Simulation summary

## alpha-Al2O3 (R-3c), vacancy-nitrogen pair (VO–NO), charge +1, atom: Al with 4 O at 1.78 to 2.00 Å and 1 N at 1.87 Å, 1.9 Å from the defect
r2SCAN results
QTAIM atomic charge of Al in the ground state: 2.47 e
shift in the QTAIM atomic charge of Al from its value in the defect-free crystal: -0.04 e

## interstitial Al in a-SiN:H with 20 at.% H, charge state q = +3, lowest-energy site per supercell, averaged over supercells
r2SCAN results
remark: the glass is a bond-switching model; the guest binds to a flaw of the glass in some cells
net Bader charge of Al: 2.49 e
M_tot: 0 Bohr magnetons